Q: What does GGA-PBEsol give for HfTiTa2Nb2C6 [P3m1]?
A: The density of states within about 0.4 eV of the Fermi level is 0.305 states/eV per atom.